DFT results

Crystal & Symmetry & System & Theory & Result \\
\hline
ordered Mg₀.₅Zn₀.₅O & P4̄m2 & under uniaxial strain of +1% in the [001] direction & BLYP & energy difference ΔE with respect to the unstrained lattice 0.299 meV atom⁻¹; σ_uniaxial (tensile > 0) 0.753 GPa \\
BeZnSeTe & Pmm2 & under uniaxial strain of +1.5% in the [001] direction & r²SCAN & energy difference ΔE with respect to the unstrained lattice 1.041 meV atom⁻¹; σ_uniaxial (tensile > 0) 1.022 GPa \\
B₄PAs₂Sb & R3m & under biaxial strain of -0.5% in the (112̄0) plane & r²SCAN & energy difference ΔE with respect to the unstrained lattice 0.781 meV atom⁻¹; average in-plane normal stress (+ tensile, − compressive) -1.774 GPa \\
zinc-blende CdTe & F-43m & -1.6% uniaxial strain along [110] & MS2 & energy difference ΔE with respect to the unstrained lattice 0.791 meV atom⁻¹; σ_uniaxial (tensile > 0) -0.646 GPa \\
ScSbSe & P4/nmm & +4.5% strain along [001], no Poisson relaxation & MACE-MPA-0 (machine-learned potential) & energy difference ΔE with respect to the unstrained lattice 13.88 meV atom⁻¹; σ_uniaxial (tensile > 0) 3.705 GPa \\
SrCu₂O₃ & Pmmn & under uniaxial strain of -1.5% in the [001] direction & MACE-MPA-0 (machine-learned potential) & energy difference ΔE with respect to the unstrained lattice 0.910 meV atom⁻¹; σ_uniaxial (tensile > 0) -1.427 GPa \\
CuNb₂S₅O & P1 & under uniaxial strain of +1.5% in the [010] direction & PET-OMAD-S (machine-learned potential) & energy difference ΔE with respect to the unstrained lattice 0.723 meV atom⁻¹; σ_uniaxial (tensile > 0) 0.764 GPa \\
rhombohedral KNbO3 & R3m & +1.5% uniaxial strain along [1-100], other dimensions held & PBEsol & energy difference ΔE with respect to the unstrained lattice 2.031 meV atom⁻¹; σ_uniaxial (tensile > 0) 3.287 GPa \\
AgInTe2 & I-42d & +1.5% uniaxial strain along [110] & r²SCAN & energy difference ΔE with respect to the unstrained lattice 0.924 meV atom⁻¹; σ_uniaxial (tensile > 0) 0.578 GPa \\
YPdP & P6₃/mmc & under biaxial strain of +3% in the (0001) plane, other dimensions fixed & PBEsol & energy difference ΔE with respect to the unstrained lattice 33.52 meV atom⁻¹; average in-plane normal stress (+ tensile, − compressive) 9.030 GPa \\
NaLiSrSiO₄ & I4̄ & under biaxial strain of -1% in the (001) plane & AM05 & energy difference ΔE with respect to the unstrained lattice 1.077 meV atom⁻¹; average in-plane normal stress (+ tensile, − compressive) -1.453 GPa \\
Rb₂LiBi & Cmcm & under biaxial strain of -1% in the (001) plane & r²SCAN+SOC & energy difference ΔE with respect to the unstrained lattice 0.623 meV atom⁻¹; average in-plane normal stress (+ tensile, − compressive) -0.244 GPa \\
rocksalt CdS & - & under biaxial strain of -1% in the (110) plane & r²SCAN & energy difference ΔE with respect to the unstrained lattice 1.828 meV atom⁻¹; average in-plane normal stress (+ tensile, − compressive) -1.454 GPa \\
ordered Hf₀.₅Zr₀.₅GeO₄ & I4̄m2 & under biaxial strain of +3% in the (100) plane & PBEsol & energy difference ΔE with respect to the unstrained lattice 28.68 meV atom⁻¹; average in-plane normal stress (+ tensile, − compressive) 12.35 GPa \\
K2NiF4-type Ca2SiO4 & I4/mmm & +2% biaxial strain in the (100) plane, other dimensions held & r²SCAN & energy difference ΔE with respect to the unstrained lattice 10.25 meV atom⁻¹; average in-plane normal stress (+ tensile, − compressive) 7.333 GPa \\
Ge4RuP4 & P1 & +3% biaxial strain in the (001) plane, other dimensions held & PBEsol & energy difference ΔE with respect to the unstrained lattice 25.38 meV atom⁻¹; average in-plane normal stress (+ tensile, − compressive) 7.056 GPa \\
wurtzite AlP & P63mc & +1.6% biaxial strain in the (0001) plane & PBEsol & energy difference ΔE with respect to the unstrained lattice 5.984 meV atom⁻¹; average in-plane normal stress (+ tensile, − compressive) 2.889 GPa \\
Sr₄Te₃ & R3̄m & under uniaxial strain of +1% in the [112̄0] direction & HSE06 & energy difference ΔE with respect to the unstrained lattice 0.419 meV atom⁻¹; σ_uniaxial (tensile > 0) 0.346 GPa \\
Co₂GaGe & Fm3̄m & under biaxial strain of +4.5% in the (001) plane & MACE-MPA-0 (machine-learned potential) & energy difference ΔE with respect to the unstrained lattice 25.80 meV atom⁻¹; average in-plane normal stress (+ tensile, − compressive) 7.885 GPa \\
CuAlCOCl₄ & P1̄ & under uniaxial strain of +0.5% in the [100] direction & rVV10 & energy difference ΔE with respect to the unstrained lattice 0.038 meV atom⁻¹; σ_uniaxial (tensile > 0) 0.079 GPa \\
ordered Cd₀.₇₅Zn₀.₂₅Te₀.₇₅S₀.₂₅ & Pmm2 & under uniaxial strain of -2% in the [001] direction & r²SCAN & energy difference ΔE with respect to the unstrained lattice 1.009 meV atom⁻¹; σ_uniaxial (tensile > 0) -0.510 GPa \\
BeTe & F4̄3m & under uniaxial strain of +0.75% in the [001] direction & TM & energy difference ΔE with respect to the unstrained lattice 0.296 meV atom⁻¹; σ_uniaxial (tensile > 0) 0.582 GPa \\
Na₂Bi₂O₂SSe & P4mm & under uniaxial strain of -0.75% in the [001] direction & r²SCAN+D4 & energy difference ΔE with respect to the unstrained lattice 0.258 meV atom⁻¹; σ_uniaxial (tensile > 0) -0.578 GPa \\
ordered SnS₀.₂Se₀.₆Te₀.₂ & R3m & under uniaxial strain of +1.5% in the [0001] direction & SG4 & energy difference ΔE with respect to the unstrained lattice 0.810 meV atom⁻¹; σ_uniaxial (tensile > 0) 0.686 GPa \\